First-principles data

With GGA-PBE, we obtain for a (0001) film of Fe3Ni2 (about 8 Å thick ({111} on the underlying cubic axes), with Mo for the outermost Fe) (remark: doubtful) a net spin moment of 0.76 Bohr magnetons per atom.